Y/Nb co-doped tetragonal HfO₂ (P42/nmc) with 6.25% Y and 6.25% Nb on the cation sites, zero pressure, one Hf₂₈Y₂Nb₂O₆₄ SQS by HSE06 (remark: not checked against measurements; the tetragonal cell is distorted, and is tetragonal only on average; the cell is held, and may deform if free) => mean electronic dielectric constant 4.47
perovskite CaHfO3, (111) film at +2% biaxial strain, space group P21/c, pseudocubic axes a ≤ b ≤ c by LDA (remark: the same calculation in r2SCAN+rVV10 missed its lab check; r2SCAN+rVV10 missed a lab check of how strain shifts anatase's soft mode) => soft phonon frequency for polarization along a 181 cm-1, polar soft-mode frequency ω_SM along b 181 cm-1, polar soft-mode frequency ω_SM along c 83 cm-1, Δε_soft/ε_ion along a 0.19, soft-mode fraction of the ionic dielectric constant along b 0.19, ratio of the soft-mode dielectric strength to the ionic permittivity along c 0.37
InGaZnO₄ in the amorphous phase, O atom (of a hydroxyl; neighbours Zn at 2.00 Å (which has 4 O), Zn at 2.03 Å (4 O), Zn at 2.04 Å (4 O); H at 0.978 Å; 0.98 Å from the defect) at interstitial H (charge +1; as a hydroxyl; nearest metals Zn at 2.3 Å, Zn at 2.6 Å, Zn at 2.6 Å, Zn at 2.7 Å and Ga at 2.8 Å) by r2SCAN with a full core hole (remark: such values missed their lab check; a learned potential made the glass) => O K-edge onset energy relative to that of the same atom in the defect-free cell 1.95 eV, O K-edge XANES centroid shift (same atom, with defect minus without) 0.90 eV
aluminum in place of an tungsten atom in amorphous W₃₆Si₁₄N₅₀, mean of the per-site values by PBEsol on r2SCAN geometries (remark: not checked against measurements; a learned potential made the glass; the glass settled further at some sites) => energy of substitution with Al and W chemical potentials taken from the bulk elements -1.04 eV
gas-phase EI fragmentation pathway MgHCl + e⁻ → MgH + Cl⁺ + 2e⁻ by CCSD(T)//ωB97X-D3(BJ) (remark: not checked against measurements) => minimum energy thermochemically required for the reaction at 0 K 17.79 eV
amorphous indium gallium zinc oxide with an atomic ratio of In:Ga:Zn = 1:2:1, O atom (bonded to 1 In, 1 Ga and 1 Zn; 3.49 Å from the defect) at interstitial H (charge -1; as a hydroxyl; nearest metals Ga at 2.5 Å, Ga at 2.6 Å, Zn at 2.6 Å, In at 2.8 Å and Ga at 2.8 Å) by r2SCAN (remark: such values missed their lab check; a learned potential made the glass; it may ionize in a larger cell; metals trap two of the electrons, and in HSE06 such forms are almost never as stable as charge +1) => oxygen-17 quadrupolar coupling C_Q 5.35 MHz, EFG asymmetry parameter η 0.16
2H-MoSe₂, Sb atom occupying a Mo lattice site, at the chemical-potential limit giving the lowest formation energy, Δμ(Sb) = -0.71 eV, Δμ(Mo) = -2.25 eV (elemental references) by r2SCAN+rVV10 with HSE06 band edges (remark: not checked against measurements) => charge-state +1 formation energy (E_F at the VB maximum) 3.15 eV, charge-state 0 formation energy (E_F at the VB maximum) 3.20 eV, charge-state -1 formation energy (E_F at the VB maximum) 3.70 eV, charge-state -2 formation energy (E_F at the VB maximum) 5.03 eV, energy of defect formation with the Fermi level at the gap centre 3.01 eV
Sc–Zr pair (neutral atoms, isolated), lowest-energy spin-unrestricted solution found by scalar-relativistic LDA (remark: unlike r2SCAN's) => number of excess majority-spin electrons at a distance of 2.2 Å 1
bare Ru(0001) slab, reaction Hf(NEtMe)4 → C12H31HfN4* + H* (by C-H scission; Hf(NEtMe)4 = tetrakis(ethylmethylamido)hafnium) at a full inhibitor layer of (dimethylamino)trimethylsilane (bound by SiMe3(NMe2) → SiC5H14N* + ½ H2; 1.9 per nm²), simulation cell cross-section 1.57 nm² by r2SCAN+rVV10 (remark: not checked against measurements; the inhibitors move aside, over an unknown barrier) => final-state energy with products adsorbed, relative to reactants at infinite separation -0.85 eV
a-Al₂O₃ with an OH site density of 7.2 sites/nm², 2,2,6,6-tetramethyl-3,5-heptanedione (enol) adsorbed, simulation cell cross-section 2.22 nm² by rev-vdW-DF2//r2SCAN+rVV10 (remark: not checked against measurements; one patch of a glass that a learned potential made; the slab has a lower form) => molecular ΔE_ads (negative for binding) -1.27 eV
aqueous cleavage of the Si-C bond of Si(OH)3-CH=CH2 (a cluster model of a low-k film, as made or after a plasma) by HF, 3 additional explicit water molecules, 1 M etchant, associative mechanism by DLPNO-CCSD(T)/CBS//B3LYP-D4 plus ωB97M-V/SMD solvation (remark: this method missed its lab check; the change with temperature is unreliable) => common logarithm of the transition-state theory (TST) rate per bond per second in 1 molar etchant at 80 °C -10.0
gas-phase reaction ZnH(OSiMe3) → Zn + SiMe3(OH) by ωB97M-V//PBE0-D3(BJ) (remark: not checked against measurements) => heat of reaction at 298 K (ΔH, negative if exothermic) 48.5 kJ mol⁻¹, free energy change ΔG for the reaction at 298 K, 1 bar 16 kJ mol⁻¹, free energy change ΔG for the reaction at 500 K, 1 bar -7 kJ mol⁻¹, free energy change ΔG for the reaction at 700 K, 1 bar -31 kJ mol⁻¹